First-principles data

SCAN+rVV10 gives the (010) surface of RhAsP (P21/c) (11.8 Å film) (remark: doubtful: it includes the strain energy of another functional's geometry) a surface formation energy of 1.65 J m-2.